Computed values

When Ag$_{6}$BaF$_{12}$ (space group R-3m, #166) is calculated with r2SCAN, the net magnetic moment is 0.0 μB per atom.
When antifluorite dimagnesium germanide (space group Fm-3m, #225) is calculated with r2SCAN, the net magnetic moment is 0.0 μB per atom.
When Sr4Ca3Co4Ge(PO4)8 (space group P1) is calculated with r2SCAN+U, the net magnetic moment is 0.0 μB per atom.
When AlFe$_{14}$Ti (space group Cmmm, #65) is calculated with r2SCAN, the net magnetic moment is 2.1 μB per atom.
We ran r2SCAN+rVV10 on Li$_{2}$PoBr$_{6}$ (space group P-31m, #162) and found that its net magnetic moment is 0.0 μB per atom.
When Zn$_{2}$SiS$_{4}$ (space group I-4, #82) is calculated with r2SCAN+rVV10, the net magnetic moment is 0.0 μB per atom.
When chalcopyrite cadmium tin diphosphide is calculated with r2SCAN, the net magnetic moment is 0.0 μB per atom.
When ZrMnTlF$_{7}$ (space group Cmcm, #63) is calculated with r2SCAN+U (remark: the magnetic order is undecided), the net magnetic moment is 0.0 μB per atom.